Calculated properties

In$_4$AlP$_4$Sb in R3m / PET-OMat-S (machine-learned potential) (remark: without LO-TO splitting) / top zone-centre optical mode: 413 cm-1
niobium osmium antimonide (NbOsSb) in F$\bar{4}$3m / DFT (r2SCAN) / orientationally averaged effective hole mass (harmonic average): 0.521 mₑ
intermetallic V$_2$Zn$_5$Pt in C222 / HSE12s (remark: doubtful: the cell isn't fully relaxed) / magnetic moment: 0.64 μ_B/atom
MgAg$_2$SbS$_4$ in I$\bar{4}$2m / PET-OMat-S (machine-learned potential) / bulk elastic modulus: 49 GPa
Rb$_2$Li$_2$SiO$_4$ in C2/m / DFT (PBEsol) / orientationally averaged effective hole mass (harmonic average): 1.940 mₑ / arithmetic mean of the Voigt and Reuss shear moduli: 37.16 GPa / polycrystalline Young's modulus (Hill): 95.59 GPa / polycrystalline Poisson's ratio ν (Hill average): 0.286 / longitudinal wave speed c$_L$ in a polycrystal: 5.304 km/s
intermetallic FeBe$_3$ in P4/mmm, uniaxially strained by +1.6% along [110], zero transverse strain / DFT (PBEsol) (remark: not the ground state) / magnetic moment: 0.00 μ_B/atom
cesium rubidium selenide (Cs$_3$RbSe$_2$) in P$\bar{4}$m2 / DFT (r2SCAN) / formation enthalpy: -1.28 eV per atom
KBSiS4 in I-4 / DD-RSH-CAM / calculated direct band gap: 5.368 eV